Computed values

crystal & space group & case & measured & method & remark & result \\
\hline
Si₃Ge₂Sn & P3m1, no. 156 & Snᵢ (q = 0) center, (0001) biaxial strain ε = +1% (indexed on the ordered crystal's axes), 24 atoms per cell & - & DFT-PBEsol & - & largest host-atom relaxation distance 2.772 Å \\
ScSbSeTe₂ & R3m, no. 160 & two-dimensional structure, 1-layer-thick film & - & DFT (LDA) & doubtful: it includes the strain energy of another functional's geometry & formation enthalpy -0.72 eV/atom \\
rhombohedral NaNbO₃ & R3c, no. 161 & - & NaNbO3 (Pbcm): formation enthalpy -1315.9 kJ/mol (298 K) & DFT (LDA) & - & formation enthalpy -2.84 eV/atom \\
TaSiC₂(112̄0) & P3m1, no. 156 & thickness t = 6.4 Å & - & DFT-PBEsol & - & density of states N(E) averaged over approximately E_F ± 0.2 eV 0.280 states/eV per atom \\
In₂GaAsSb₂ & P3m1, no. 156 & - & - & DFT (LDA) & - & theoretical E_LUMO − E_HOMO 0.000 eV \\
AlSe & C2/m, no. 12 & two-dimensional structure, thickness of 3 layers & - & GLLB-SC & - & theoretical minimum direct band gap 3.591 eV \\
FeCo₂Si₆(101̄0) & P3̄m1, no. 164 & thickness t = 13.0 Å & - & DFT-PBE & doubtful & density of states N(E) averaged over approximately E_F ± 0.2 eV 0.597 states/eV per atom \\
GaSnTe₂(110) & P4/mmm, no. 123 & thickness t = 9.1 Å & - & DFT-r2SCAN & - & WF 4.74 eV \\
A15 Ta₃Sn & - & Hf_Ta center, x_Hf = 4.17% & - & DFT-PBEsol & - & cell parameter a 5.272 Å; mean dopant–neighbour distance over the 14 closest atoms 3.085 Å; relative change in volume per atom 0.479 % \\
Mg4AlSb & R-3m & Pb substituting for Mg (10-fold site), 1 in 16 & - & DFT-PBE & doubtful: it includes the strain energy of another functional's geometry & ΔE_sub 0.46 eV \\
Al₂O₃(112̄0) & R3̄, no. 148 & thickness t = 7.2 Å & Al2O3 (phase not stated): mean surface energy 0.905 J/m² (polycrystal) & r²SCAN+D4 & doubtful: it includes the strain energy of another functional's geometry & surface energy per unit area 2.14 J/m² \\
PdNiSi₂(001) & P2₁/m, no. 11 & thickness t = 11.7 Å & - & MACE-MPA-0 (machine-learned potential) & - & surface energy per unit area 1.56 J/m² \\
CsScF₄(100) & I4̄m2, no. 119 & thickness t = 12.2 Å & - & optB88-vdW & - & electron affinity χ 2.63 eV \\
Mg₂ZnS₃ & P3̄m1, no. 164 & Au_Zn center, 1 out of 4 & - & PBE+D3 & doubtful & total magnetic moment per cell 0.325 μ_B; maximum local spin moment 0.089 μ_B \\
SiSbAsO₇ & P6₃, no. 173 & - & - & PBE+D2 & doubtful: it includes the strain energy of another functional's geometry & alloy formation enthalpy from the P63/m parent compounds SiSb₂O₇ and SiAs₂O₇ 12.50 meV atom⁻¹ \\
t-ZrO₂ & - & - & ZrO2 (phase not stated): formation enthalpy -1080 kJ/mol, or -3.73 eV/atom (298 K) & DFT (LDA) & doubtful: it includes the strain energy of another functional's geometry & formation enthalpy -3.86 eV/atom \\
In₂PSb & P3m1, no. 156 & - & - & PET-OMat-S+D3(BJ) (machine-learned potential) & - & formation enthalpy -0.05 eV/atom \\
FeCoPtNi & Pmm2 & - & - & EAM (force field) & - & frequency of the lowest Γ-point optical mode (negative values denote imaginary frequencies) 72.68 cm-1 \\
4Hb-TaSe2 & P63/mmc & sheet, 3 layers & - & DFT-r2SCAN & - & WF 4.79 eV \\
Ni₂GeSi(010) & P2₁/m, no. 11 & thickness t = 6.8 Å & - & RPBE & - & WF 4.29 eV \\
α-HgI₂ & P4₂/nmc, no. 137 & two-dimensional structure, 1-layer-thick film & - & PBE+D3(BJ) & - & electron affinity χ 4.21 eV \\
In₄AlN₂Sb₃ & Cm, no. 8 & Ge_Sb center (next to 4 In), 1 out of 9 & - & DFT-PBE & - & cell parameter a 7.084 Å; length of lattice vector b 4.089 Å; c 17.94 Å; mean dopant–neighbour distance over the 4 closest atoms 2.660 Å; relative change in volume per atom -1.891 % \\
Al₂PAs(112̄0) & R3m, no. 160 & thickness t = 4.0 Å & - & DFT (LDA) & - & valence band maximum below the vacuum level 5.97 eV \\
Hf₂TiC₃ & P3̄m1, no. 164 & Zr_Ti center, 1 out of 4 & - & PET-OMat-S (machine-learned potential) & - & ΔE_sub -0.09 eV \\